First-principles data

Task: estimate the SCAN+rVV10 result for GaAl2BP4 [R3m, No. 160] (fixed GaAl2BAs4 cell).
Answer: calculated minimum vertical band gap 1.028 eV

Task: estimate the DFT (r2SCAN) result for CoRh3Si8 [Pm-3m, No. 221] (remark: doubtful).
Answer: energy of mixing ΔE_mix (reference states: CoSi2 and RhSi2, both in space group Fm-3m) -4.566 meV per atom

Q: What does revTPSS give for ordered In0.25Ga0.75Sb0.5As0.5 [P3m1, No. 156] (remark: doubtful: it includes the strain energy of another functional's geometry)?
A: The formation energy per atom is -0.14 eV per atom.

Q: What does DFT (PBEsol) give for MgGa4As4Se [R3m, No. 160] (fixed MgAl4As4Se cell)?
A: The calculated band gap Eg is 0.31 eV.

Task: estimate the DFT (PBEsol) result for YSbO3 [R3m, No. 160].
Answer: harmonic mean of the directional hole effective masses 2.075 m_e, G_VRH 24.23 GPa, E_Hill 65.17 GPa, stiffness matrix element C11 146.5 GPa and stiffness matrix element C12 91.30 GPa

Q: What does SevenNet-0 (machine-learned potential) give for Hf2NS [P63/mmc]?
A: The mean atomic volume is 14.6 Å^3/atom.

Task: estimate the DFT (r2SCAN) result for ordered SnPbS1.5Se0.5 [Cm, No. 8].
Answer: formation energy per atom -0.55 eV per atom

Q: What does HLE16 give for Y2Ga2AlN5 [R3m, No. 160]?
A: The calculated band gap Eg is 2.37 eV.

Q: What does r²SCAN+SOC give for ordered Sn0.25Ge0.75 [R-3m, No. 166] (+3% strain along [11-20], no Poisson relaxation)?
A: The near-Fermi-level density of states (DOS, window half-width ≈ 0.2 eV) is 0.041 states/eV per atom.

Task: estimate the DFT (PBEsol) result for HfZr2Cu [P4/mmm] (on the lattice of HfZr2Ag).
Answer: near-Fermi-level density of states (DOS, window half-width ≈ 0.2 eV) 0.806 states/eV per atom, average electron speed at the Fermi level 2.588 10⁵ m/s, ρ × λ (directional average) 22.22 10⁻¹⁶ Ω m² and ρλ perpendicular to the c-axis 19.83 10⁻¹⁶ Ω m²

Task: estimate the DFT-LDA result for ordered BaMg0.5Cd0.5ZnSe3 [C2/m, No. 12].
Answer: calculated band gap Eg 1.90 eV

Task: estimate the optPBE-vdW result for Ag2In [C2/m, No. 12] (fixed Mg2In cell) (remark: doubtful).
Answer: average electron speed at the Fermi level 10.67 10⁵ m/s

Q: What does hybrid DFT (HSE06) give for CdSnAsSb [R3m, No. 160] (+1.5% [0001] uniaxial strain)?
A: The calculated band gap Eg is 0.00 eV.

Q: What does DFT (r2SCAN) give for KYIn2I2Cl4 [P1, No. 1]?
A: The formation energy per atom is -1.71 eV per atom.

Task: estimate the SCAN+rVV10 result for PdAuNiSn [P3m1, No. 156].
Answer: formation energy per atom -0.08 eV per atom

Task: estimate the optB88-vdW result for Hf3Zn2In [P4/mmm, No. 123] (+0.5% [001] uniaxial strain).
Answer: near-Fermi-level density of states (DOS, window half-width ≈ 0.2 eV) 0.771 states/eV per atom

Q: What does MACE-MPA-0+D3(BJ) (machine-learned potential) give for ordered In0.375Ga0.625Se0.625S0.375 [P3m1, No. 156]?
A: The G_VRH is 20.11 GPa, the E_Hill is 50.28 GPa, the stiffness matrix element C11 is 81.04 GPa, the stiffness matrix element C12 is 27.21 GPa, the stiffness matrix element C13 is 10.55 GPa and the stiffness matrix element C33 is 54.07 GPa.

Task: estimate the DFT (PBEsol) result for MgZnO2 [Pmmn] (at 8 GPa).
Answer: mean atomic volume 9.2 Å^3/atom

Q: What does DFT (PBEsol) give for ordered Mg0.25Cd0.75S0.75Se0.25 [Pm, No. 6] (remark: doubtful)?
A: The total (electronic + ionic) dielectric constant is 9.0.

Task: estimate the DFT (PBEsol) result for ScSi2TaO8 [I-4].
Answer: Debye temperature from elastic wave velocities 669.4 K

Q: What does hybrid DFT (HSE06) give for Cd7S4TeSe2 [Cm, No. 8]?
A: The lowest zone-centre optic mode frequency (negative when imaginary) is 27.77 1/cm.

Task: estimate the DFT (r2SCAN) result for Sc4Ga3N7 [Immm].
Answer: mean atomic volume 10.6 Å^3/atom

Q: What does M06-SX give for EuSi2 [P6/mmm, No. 191] (remark: not the ground state)?
A: The near-Fermi-level density of states (DOS, window half-width ≈ 0.2 eV) is 0.253 states/eV per atom, the DOS spin polarization near EF is -21.38 % and the largest on-site spin moment is 6.714 Bohr magnetons.

Task: estimate the DFT (PBEsol) result for Li2InRhO4 [P2/m, No. 10].
Answer: lowest zone-centre optic mode frequency (negative when imaginary) -43.02 1/cm

Task: estimate the DFT-LDA result for ordered Mg0.5Zn0.5Se0.5S0.5 [P1, No. 1] (fixed MgCdSeS cell).
Answer: calculated band gap Eg 1.32 eV

Q: What does r²SCAN+D3(BJ) give for AsSeCl [R3m]?
A: The formation energy per atom is -0.43 eV per atom.

Task: estimate the r²SCAN+D3(BJ) result for AlYO3 [P2_1/m, No. 11] (remark: without LO-TO splitting).
Answer: highest-frequency Γ mode without LO–TO splitting 750 1/cm

Q: What does DFT (r2SCAN) give for TiIn4N5 [I-4m2, No. 119] (remark: without LO-TO splitting)?
A: The highest-frequency Γ mode without LO–TO splitting is 582 1/cm.

Q: What does DFT (r2SCAN) give for La4SnSe3 [I4/mmm, No. 139]?
A: The mean atomic volume is 30.5 Å^3/atom.

Task: estimate the SevenNet-l3i5 (machine-learned potential) result for B4N2PAs [R3m, No. 160] (+2.4% strain along [11-20], no Poisson relaxation).
Answer: lowest zone-centre optic mode frequency (negative when imaginary) 137.6 1/cm

Task: estimate the DFT (r2SCAN) result for Cd3SSe2 [I-4m2] (remark: doubtful).
Answer: lattice contribution to the c-axis thermal conductivity at 300 K 6.641 W m-1 K-1

Task: estimate the GAM result for ScVO4 [Cmcm].
Answer: mean high-frequency relative permittivity 4.447 and direction-averaged n(0) 2.109